Crystal & Space group & System & Method & Result \\
\hline
NbPt2Al & No. 225 & - & PBEsol & electronic density of states near the Fermi level (within about 0.2 eV) 0.776 states/eV per atom; mean Fermi velocity ⟨vF⟩ 4.457 10⁵ m/s \\
MgMo5Te8 & No. 216 & - & vdW-DF3-opt1 & aggregate compressional wave velocity VP 4.052 km/s; polycrystalline transverse sound velocity 1.643 km/s; θD from elastic constants 185.6 K \\
SrSnHf2O6 & P4/mmm & - & r2SCAN & mean atomic volume 14 Å³/atom \\
Pd5SnAs2 & No. 71 & - & PBEsol & mean atomic volume 17 Å³/atom \\
Sc3Ag2In & No. 123 & - & r2SCAN-L & electronic density of states near the Fermi level (within about 0.2 eV) 0.837 states/eV per atom \\
MnAl2Ga & No. 194 & AFM ↑↓↑↓ & LDA & net spin moment 0.0 μ_B/atom \\
Hf2IrPtCu2Al2 & No. 115 & cell parameters taken from Ti2IrPtCu2Al2 & HSE06 & electronic density of states near the Fermi level (within about 0.2 eV) 0.366 states/eV per atom \\
PtNi2Cu3 & No. 38 & - & EAM (force field) & bulk modulus 162 GPa \\
Mg4Zn4TeSSe6 & No. 8 & - & PBEsol & directional harmonic mean hole mass ⟨1/mh*⟩⁻¹ 0.344 m0 \\
C12H10N2Te2 & No. 1 & under 3 GPa & r2SCAN+D3(BJ) & computed E_gap 1.6 eV \\
La3POS2 & No. 12 & - & r2SCAN & average nearest-neighbor distance at the 4-coordinate P site 2.817 Å \\
FeRh3Al2 & No. 123 & -2.4% (001) biaxial strain & PET-OMat-S (machine-learned potential) & strain energy 10.86 meV per atom; avg. in-plane stress (+ = tension) -4.999 GPa \\
FeAu2In2 & No. 164 & - & PBEsol & mean atomic volume 20 Å³/atom \\
Ag2ZnSiSe2Te2 & No. 5 & +1% strain applied along the [100] axis & r2SCAN & mean atomic volume 27 Å³/atom \\
CdIn2GeP4 & No. 121 & cell parameters taken from CdIn2GeAs4 & r2SCAN & mean distance to the closest neighbouring atom 2.509 Å; average nearest-neighbor distance at the 4-coordinate P site 2.599 Å \\
AlGa3P2As2 & No. 8 & under 3 GPa & PBEsol+D3 & computed Eg (direct) 1.458 eV \\
Li2CuAsS4 & No. 121 & - & MACE-MPA-0 (machine-learned potential) & C44 20.46 GPa; isotropic Poisson ratio (VRH) 0.303; aggregate compressional wave velocity VP 4.619 km/s; polycrystalline transverse sound velocity 2.457 km/s; θD from elastic constants 301.4 K \\
Zr2GeSbTe2 & No. 115 & - & rSCAN & optical reflectivity at a wavelength of 589 nm 49.73 %; 589 nm refractive index 4.199; imaginary refractive index (589 nm) 2.526; 193 nm refractive index 1.210; imaginary refractive index (193 nm) 2.552 \\
TaAs & I41md & +1.8% shear strain between [110] and [001] & r2SCAN & strain energy 1.535 meV per atom; shear component of the stress tensor 1.563 GPa \\
CuPt-ordered In2AsSb & No. 160 & under 2 GPa & rMS-RPBEl & electronic density of states near the Fermi level (within about 0.2 eV) 0.032 states/eV per atom \\
CsMg3ZnPAs2 & Pmm2 & -1% biaxial strain in the (010) plane & GW (G0W0@r2SCAN) & computed E_gap 1.9 eV \\
Fe6CAs2 & No. 162 & under 10 GPa & r2SCAN & net spin moment 1.4 μ_B/atom \\
Ta3Pd & No. 65 & - & HSE06 & computed E_gap 0.0 eV \\
TiSHCl & No. 160 & -0.8% (0001) biaxial strain & r2SCAN+D3(BJ) & mean atomic volume 14 Å³/atom \\